Calculated properties

Q: What does r²SCAN give for BaAgCrTeO<sub>6</sub> [R3]?
A: The largest atomic moment is 2.44 μB, the magnetisation is 0.29 T and the lead of parallel spins over the best other order is 1.4 meV per magnetic atom.

Q: What does r²SCAN give for TiV<sub>2</sub>W [Fm-3m]?
A: The largest atomic moment is 1.05 μB, the magnetisation is 0.54 T, the size of the spin polarisation at Fermi level is 42 % and the lead of parallel spins over the best other order is 23 meV per magnetic atom.